Computed values

When Ti_Hf in ZrHfSe2Te2 in P-3m1 (substituted fraction x = 1/4) is calculated with r2SCAN+D3(BJ), the lattice constant a is 3.838 Å, the lattice constant c is 12.95 Å, the mean distance from the doped site to its 6 nearest neighbours is 2.792 Å and the change in volume per atom is -1.461 %.